DFT results

orthorhombic GeMoO5 in Pmn21, No. 31, +3% [010] uniaxial strain / DFT-PBEsol / longest distance from Ge to its first shell of neighbours: 2.157 Å / mean transverse strain: -0.464 %
tetragonal Ca2Pb3Sb2Sn in P-4m2, No. 115 / DFT-PBE / volume: 29.2 Å³ per atom
GeSb2Se2Te2, two-dimensional structure, in-plane uniaxial ε = +2%, ⊥ shortest lattice translation, other dimensions kept constant / rVV10 (remark: doubtful: the gap is so narrow that the bands may be inverted) / mean electron effective mass: 0.10 electron masses
orthorhombic HfSi2Zr in Pmmm, No. 47 / MACE-MPA-0 (machine-learned potential) / formation energy: -0.50 eV per atom
monoclinic HNa2O4P in P21, No. 4, +1% [010] uniaxial strain, lateral dimensions fixed / HSE06@PBE / calculated band gap: 6.77 eV
orthorhombic In2N5Sc3 in Immm, No. 71, lattice fixed to that of Y2Sc3N5 / DFT-PBEsol / mean distance to the nearest neighbour: 2.287 Å / mean distance from the In site to its 6 nearest neighbours: 2.351 Å
AlIn3P2As2 in Pm / DFT-PBE / calculated smallest direct gap: 0.551 eV
In3Hg5O4 in Cm / DFT-r2SCAN (remark: doubtful: it includes the strain energy of another functional's geometry) / formation energy: -0.31 eV per atom
hexagonal Mo2ReS8W in P-6m2, No. 187, +3% [11-20] uniaxial strain, lateral dimensions fixed / GFN1-xTB (tight binding) / density of states within about 0.4 eV of the Fermi level: 0.203 states/eV per atom / energy relative to the unstrained cell: 6.820 meV/atom / uniaxial stress, positive in tension: 4.109 GPa
FeCoB2 in Pmc21 / vdW-DF-C09 / density of states within about 0.2 eV of the Fermi level: 0.582 states/eV per atom / spin polarisation near the Fermi level: -63.72 % / largest spin moment on one atom: 0.969 μB
monoclinic O2Sn in P21/c, No. 14, lattice fixed to that of ZrO2 / DFT-HSE06 / calculated smallest direct gap: 2.388 eV [lab value: unstrained O2Sn (tetragonal, P42/mnm): band gap = 3.6 eV]
Sr2TiRuO6 in I4/m, on the lattice of Sr2HfRuO6 / DFT-PBE / net magnetic moment: 0.20 μB per atom
ScInGa2N4 in Pm / DFT-HSE06 / calculated smallest direct gap: 2.561 eV
orthorhombic O5Ta2 in Cmmm, No. 65, relaxed from Cmmm / DFT-r2SCAN / lowest optical phonon at the zone centre (negative if imaginary): -35.16 cm⁻¹ / mean electronic relative permittivity: 4.885 [lab value: O5Ta2 (phase not stated): electronic permittivity = 4.8]
TaTe2, two-dimensional structure, under an in-plane biaxial strain of +3% / DFT (LDA) / work function: 5.29 eV
NaCl-type OV / RPBE (remark: without LO-TO splitting) / highest zone-center phonon frequency: 190 cm⁻¹
In2Ga6Te3Se5 in P3m1 / PBE+D3(BJ) / mean electron effective mass: 0.07 electron masses
Na7Ni5AgO10 in Cm / PBE+U / lattice constant a: 8.367 Å / lattice constant b: 14.00 Å / lattice constant c: 5.742 Å / β of the conventional cell: 111.8 °
tetragonal CsI2Rb in P4/mmm, No. 123 / PBE+D3(BJ) (remark: without LO-TO splitting) / highest zone-center phonon frequency: 76 cm⁻¹
TiC in P63/mmc / DFT-PBEsol / density: 4.728 g/cm³ / mean distance to the nearest neighbour: 2.187 Å / lattice constant a: 3.008 Å / lattice constant c: 10.73 Å / mean distance from the C site to its 6 nearest neighbours: 2.195 Å [lab value: TiC (cubic, Fm-3m): density = 4.9 g/cm³]
SnGeTe2 in Cm, -1% biaxial strain in the (100) plane / DFT (LDA) / lattice constant a: 7.485 Å / lattice constant b: 4.233 Å / lattice constant c: 7.409 Å / density: 6.688 g/cm³ / mean distance to the nearest neighbour: 2.887 Å / longest distance from Te to its first shell of neighbours: 3.212 Å
hexagonal CoSe in P63/mmc, No. 194 / WC / density of states within about 0.2 eV of the Fermi level: 0.916 states/eV per atom / mean Fermi velocity: 3.233 10⁵ m/s
tetragonal HfN5Zr4 in I4/m, No. 87, (100) in-plane biaxial strain of +2.4% / revPBE / density of states within about 0.2 eV of the Fermi level: 0.344 states/eV per atom / energy relative to the unstrained cell: 20.16 meV/atom / mean in-plane stress, positive in tension: 10.66 GPa
monoclinic Co2GeNi2Si3 in Pm, No. 6, (001) in-plane biaxial strain of -0.5% / DFT-PBE / longest distance from Ge to its first shell of neighbours: 2.629 Å / strain normal to the (001) plane: 0.457 %
trigonal Cr2MoN4Zr in P-3m1, No. 164, P3m1 atomic arrangement with 25% mixed pairs / DFT (LDA) / density of states within about 0.4 eV of the Fermi level: 0.611 states/eV per atom / energy relative to the P3m1 order with 12% unlike pairs: 15.50 meV/atom
hexagonal Cd5Pd5Sr2 in P-6m2, No. 187 / PET-OMat-S (machine-learned potential) / volume: 22.2 Å³ per atom
monoclinic Ge4Ni3Ru in Pm, No. 6, +3.6% [001] uniaxial strain, lateral dimensions fixed / DFT-PBEsol / density of states within about 0.2 eV of the Fermi level: 0.299 states/eV per atom / energy relative to the unstrained cell: 12.43 meV/atom / uniaxial stress, positive in tension: 8.095 GPa
monoclinic Ge4Ni2PdPt in Pm, No. 6, (001) in-plane biaxial strain of -1.2% / DFT-PBEsol / volume: 14.4 Å³ per atom
cubic AgCs2F6Y in Fm-3m, No. 225, (110) in-plane biaxial strain of +3% / WC (remark: doubtful) / hole mass (harmonic mean over directions): 2.198 m_e
orthorhombic Ag8AuIn2Sb in Amm2, No. 38, (001) in-plane biaxial strain of -0.8% / MACE-MPA-0 (machine-learned potential) / energy relative to the unstrained cell: 0.624 meV/atom / mean in-plane stress, positive in tension: -0.634 GPa
tetragonal AlGa2P3 in I-4m2, No. 119 / DFT-PBEsol / volume: 20.2 Å³ per atom
rhombohedral LiNa2O6Os2 in R-3, No. 148 / DFT (LDA) / density of states within about 0.4 eV of the Fermi level: 0.471 states/eV per atom / spin polarisation near the Fermi level: 4.86 % / largest spin moment on one atom: 0.160 μB